Computed values

crystal & symmetry & theory & ΔH$_{f}$ [eV/atom] \\
\hline
ZnAl$_{2}$GeN$_{4}$ & I-42m, tetragonal & HSE06 hybrid DFT & -0.87 \\